[r²SCAN+rVV10] aluminum (110) surface, bare before adsorption, with 17.8 × 10¹⁴ F atoms/cm² adsorbed, surface unit cell of 0.90 nm² (remark: a rebuilt layer, which a real surface needn't reach; from a provisional projection): mean ICOHP of the intact back bonds to Al before the modification (lifted surface Al bonded to 6 F of the added atoms) = -2.69 eV, mean ICOHP of the intact back bonds to Al after the modification (lifted surface Al bonded to 6 F of the added atoms) = -0.73 eV